Computed values

r²SCAN+rVV10 gives the reaction Si-N-H* + Si2Cl6 → Si-N-Si(SiCl3)Cl2* + HCl (next cycle's ligand exchange; following N-H* + SiCl4 → N-SiCl3* + HCl and then N-SiCl3* + NH3 → N-SiCl2(NH2)* + HCl and then N-SiCl2(NH2)* + NH3 → N-SiCl(NH2)2* + HCl and then N-SiCl(NH2)2* + NH3 → N-Si(NH2)3* + HCl; the grafted Si is bonded to one NH of the surface; SiCl3 = trichlorosilyl) on β-Si3N4(0001) with 6.0 NH2 and 6.0 NH per nm² (1.50 nm² cell) a Si-N distance at the transition state (a bond that the reaction forms) of 1.73 Å, a N-H distance at the transition state (a bond that the reaction breaks) of 1.45 Å, a Si-Cl distance at the transition state (a bond that the reaction breaks) of 3.67 Å and a lower bound on the transition state's imaginary frequency of 227 cm-1.